First-principles data

Crystal	Space group	Functional	E$_f$ [eV/atom]
Tb$_2$MgS$_4$	Fd$\bar{3}$m, cubic	HSEsol	-2.11
Ag$_2$AlIO$_6$	R3, rhombohedral	r2SCAN+rVV10	-1.06
PdRuMoO6	P1	r²SCAN	-1.38
MgMnN$_2$	I$\bar{4}$, tetragonal	r²SCAN	-0.60
Li$_3$FeN$_2$	Pmna, orthorhombic	r²SCAN	-0.54
MgAl$_2$TiO$_6$	P$\bar{3}$m1, trigonal	r²SCAN	-3.10
TiCo$_7$	Fm$\bar{3}$m, cubic	r²SCAN	-0.05
cubic RbPbCl$_3$	-	r2SCAN+rVV10	-1.73